First-principles data

We ran LAK on r2SCAN geometries on an O atom (bonded to 3 In and 1 Zn; 2.86 Å from the defect) at an O vacancy (charge 0; the missing O was bonded to 1 In, 1 Ga and 1 Zn; nearest metals In at 1.8 Å, Ga at 2.5 Å, Zn at 2.6 Å, Zn at 2.7 Å and In at 3.3 Å) in amorphous In-Ga-Zn oxide (In:Ga:Zn = 3:2:1) (remark: such values missed their lab check; a learned potential made the glass; it may ionize in a larger cell) and found that its ¹⁷O QCC (C_Q) is 2.87 MHz. When (Sr, Sn)-codoped w-GaN with Sr on 12.5% and Sn on 12.5% of cation sites (stress-free, one quasi-random Ga36Sr6Sn6N48 cell, lowest unconstrained path found for polarization reversal in 48 formula units) is calculated with r2SCAN+rVV10, the volume per cation site (TS) is 25.81 Å^3, the axial ratio c/a of the saddle-point configuration is 1.605 and the theoretical energy band gap (at the transition state) is 0.55 eV. When the reaction N2H4 → NH2* + NH2* (dissociative adsorption) on clean Al(111) (1.10 nm² cell) is calculated with rev-vdW-DF2//r2SCAN+rVV10 (remark: r2SCAN+rVV10 missed its lab check on barriers; a structure isn't fully relaxed), the ΔE‡ (from the adsorbed state) is 0.41 eV, the transition-state energy relative to the separated reactants is -0.44 eV and the ΔE‡_rev is 1.91 eV. When the dissociation of adsorbed CH3CH2I into adsorbed CH3CHI and H on CH2CHCH2-precovered Mo(110) (2.7 CH2CHCH2 per nm²) (1.12 nm² cell) is calculated with harmonic transition-state theory on r2SCAN+rVV10//rev-vdW-DF2 (remark: the same calculation in rev-vdW-DF2 missed its lab check on clean surfaces' barriers; the barrier may be too high, as the path starts above the reactants' lowest state; may be too fast, as any rise to the separated fragments isn't counted; a reactant or product has no intact minimum; further bonds break past the saddle), the log10 of the rate constant of the forward reaction in s⁻¹ at 200 °C is 4.6, the log10 of the rate constant of the forward reaction in s⁻¹ at 300 °C is 6.0 and the log10 of the rate constant of the forward reaction in s⁻¹ at 400 °C is 6.9. We ran RPBE on diffusion of the interstitial C along the coincidence interface of C54 TiSi2(001) with Ru(0001) (matched at 1:3 surface cells, rotated by 29.9°, Ru strained by 2% and 1.4%, with a the shortest axis and c the longest) (remark: the same calculation in r2SCAN missed its lab check; an idealized interface) and found that its energy of the defect at the boundary minus that of the same defect in bulk TiSi2 is -0.66 eV. When an O atom (neighbours Ga at 1.91 Å (which has 4 O), Ga at 1.92 Å (5 O), In at 2.18 Å (6 O); 3.41 Å from the defect) at an O vacancy (charge +2; the missing O was bonded to 4 In; nearest metals In at 2.0 Å, In at 2.2 Å, In at 2.5 Å, Ga at 3.2 Å and In at 3.5 Å) in non-crystalline In-Ga oxide of metal composition In:Ga = 1:2 is calculated with r2SCAN with a full core hole (remark: such values missed their lab check; a learned potential made the glass; includes a lasting rearrangement of the glass), the O K-edge XAS onset shift vs. the same atom in the defect-free structure is -0.23 eV and the shift in the center of gravity of the O K-edge absorption relative to the same atom without the defect is -0.24 eV. When bulk diffusion of S in Ru is calculated with RPBE (remark: the same calculation in r2SCAN missed its lab check), the Em of the substitutional S–Ru vacancy pair is 1.50 eV and the migration barrier of the S interstitial or interstitialcy is 0.85 eV. When an In atom (bonded to 5 O; 2.65 Å from the defect) at an O vacancy holding one H (charge -1; as H on metal; the missing O was bonded to 1 In, 1 Ga and 2 Zn; nearest metals Zn at 1.6 Å, Ga at 1.7 Å, Zn at 2.0 Å, In at 2.6 Å and Zn at 3.2 Å) in amorphous mixed oxide of indium, gallium and zinc in the atomic proportions 4:2:3 is calculated with r²SCAN (remark: such values missed their lab check, which had only other elements; a learned potential made the glass; it may ionize in a larger cell; metals trap two of the electrons, and in HSE06 such forms are almost never as stable as charge +1), the indium-115 quadrupolar coupling C_Q is 191 MHz and the quadrupolar asymmetry is 0.56. When the surface step WOF4* + H* → WOF3* + HF* on Si-terminated tetragonal WSi2(112) with 7.2 H per nm² already adsorbed (1.24 nm² cell) is calculated with optB88-vdW//rev-vdW-DF2 (remark: the same calculation in rev-vdW-DF2 missed its lab check on clean surfaces' barriers; it binds differently on the clean surface), the coverage-induced shift of the transition-state energy from its clean-surface value, both relative to the gas phase is 0.21 eV. When Si impurity at the Σ9 (114)[1-10] symmetric tilt grain boundary in face-centered cubic Cu (most stable site, one solute atom per 1.08 nm²) is calculated with r²SCAN, the smallest Si-Cu spacing around the Si solute is 2.41 Å, the Bader charge of the silicon solute is 0.10 e and the Voronoi atomic volume of segregated Si is 11.3 Å^3. When palladium monosilicide (PdSi) in Pnma (MnP-type structure, axes b < a < c, in tension along [100], other stresses relaxed) is calculated with r²SCAN, the true tensile stress at 1% strain is 1.73 GPa, the true tensile stress at 2.5% strain is 3.67 GPa, the true tensile stress at 5% strain is 6.19 GPa, the true tensile stress at 7.5% strain is 8.65 GPa, the true tensile stress at 10% strain is 10.3 GPa and the true tensile stress at 12.5% strain is 12.0 GPa. When an N vacancy with added O near the interface of HfO2 on GaN(0001) (1.5 Å into the GaN from interface 1, the Ga face, (0001), of GaN against HfO2) is calculated with HSE (remark: one site in one model), the net spin moment of the cell at charge 0 is 1 μ_B, the nearest-neighbour distance of the O atom (O–Ga), q = 0 is 1.963 Å, the IAO charge on the oxygen atom (q = 0) is -0.72 e and the largest Hirshfeld atomic magnetic moment, on Ga, in charge state 0 is 0.23 μ_B. We ran r²SCAN on a Zn atom (bonded to 4 O at 1.93 to 1.99 Å) in non-crystalline In-Zn oxide of metal composition In:Zn = 1:5 (defect-free, quenched sample 3) (remark: such values missed their lab check; a learned potential made the glass) and found that its electric quadrupole interaction constant C_Q(⁶⁷Zn) is -13.5 MHz and its quadrupolar asymmetry is 0.14. We ran r2SCAN ΔSCF on HSE06 geometries on a Si atom (bonded to 1 O at 1.68 Å and 3 Si at 2.39 to 2.49 Å; 1.3 Å from the defect's centre; 0.3 Å into the Si from the Si/SiO2 interface at the channel's upper face) at an O vacancy (charge 0; 0.1 Å into the amorphous SiO2 from the Si/SiO2 interface at the channel's upper face) in a stack of HfO2/SiO2 (IL)/Si(001) (remark: atoms' shifts narrowly missed their lab check; one small model of the interface; the frozen core made Si's shifts 12% too large in test molecules) and found that its ΔEB(Si 2p) relative to the same atom in the defect-free system is -0.69 eV. We ran r²SCAN on an extra Bi atom in amorphous Ta4N (relaxed from the largest voids, mean over sites) (remark: this method missed its lab check; a learned potential made the glass; single hops understate the barrier to diffusion) and found that its energy barrier of the most facile single hop is 2.51 eV and its saddle-point solution energy of the lowest-barrier hop vs. bulk Bi is 3.62 eV. When the reaction AlH3(N(CH3)3)* → AlH2(N(CH3)3)* + H* on Al-terminated RuAl(100) precovered with 2.5 (EtCp) per nm² (1.61 nm² cell) is calculated with RPBE//rev-vdW-DF2 (remark: the layer rearranges into a higher form than its reference, and a lower one may exist; the search may have missed a lower arrangement of the layer; the clean surface's cell may differ in width), the coverage-induced shift of the transition-state energy from its clean-surface value, both relative to the gas phase is 2.07 eV. When interstitial oxygen close to the interface between SiO2 and GaN(1-100) (0.5 Å into the amorphous SiO2 from interface 1, bonded to 2 Si at charge 0, bonded to 2 Si at charge -2) is calculated with r²SCAN (remark: one site in one model; a metastable level in HSE06; the defect moves or rebonds away from this site; not converged with the cell's size; the same calculation in HSE06 missed its lab check), the -1/-2 CTL relative to the GaN VBM is 1.96 eV. We ran r2SCAN+rVV10 on a Co interstitial defect in diarsenic triselenide (As2Se3) in C2/m and found that its nearest-neighbour distance dNN of Co (neighbour: As), charge +3 is 2.31 Å, its nearest-neighbour distance dNN of Co (neighbour: As), charge +1 is 2.35 Å and its nearest-neighbour distance dNN of Co (neighbour: As), charge 0 is 2.22 Å. We ran CCSD(T)//ωB97X-D3(BJ) on CuCl⁻ formation through loss of neutral PF3 in DEA to gaseous CuCl(PF3) (remark: not checked against measurements) and found that its thermochemical threshold at 0 K is 0.41 eV. When Hf-O bond breaking by H2SO4(aq) in HfO2 modeled as a Hf(OH)3-OHf(OH)3 cluster (3 further explicit waters, etchant at 1 mol/L, its parts already together, an alternative to the lowest path found, a path on which the metal first binds the new group) is calculated with ωB97M-V/C-PCM//B3LYP-D4 (remark: this method missed its lab check; the metal has fewer neighbors than in many solids, so may react far more easily than its film; the metal may hold too few waters; ωB97M-V's barriers on metals are below measured ones; forms with a further bridge, which can be much lower, were left out), the ΔG‡(25 °C, largest rise from reactants or any earlier minimum) is 71.2 kJ/mol. When zinc blende AlN with Zn on 12.5% of the cation sites and W on 4.17% of the cation sites (stress-free, one quasi-random Al40Zn6W2N48 cell) is calculated with r²SCAN (remark: not checked against measurements), the lattice constant a is 4.418 Å. We ran RPBE//rev-vdW-DF2 on the reaction HCOOH* → CHOH* + O* on Ir(111) precovered with 2.5 Me-amd per nm² (1.61 nm² cell, Me-amd: N,N'-dimethylacetamidinate) (remark: any barrier to entering the layer is left out) and found that its energy of the activated complex relative to the reactant in the gas phase is 1.42 eV. When the first transition state for Si–O bond cleavage in Si(OH)3-OSi(OH)2F (SiO2 cluster model) by H3PO4 in water (3 further explicit waters, etchant at 1 mol/L, associative path; at this point: Si-O forms and 2 H transfers) is calculated with B3LYP-D4/C-PCM, the interatomic distance r(Si-O) for the bond to the departing group is 1.635 Å, the magnitude of the imaginary frequency ν‡ is 136 cm-1, the length of the partially formed Si-O bond is 2.205 Å and the angle θ between the incipient bond and the bond to the leaving group (LG) is 85 degrees. We ran r²SCAN on O bound to the Mo vacancy in molybdenum hemicarbide (Mo2C) in Pbcn (O next to 5 Mo and 2 C) and found that its QTAIM atomic charge q(O) is -1.18 e and its O Bader volume is 9.0 Å^3.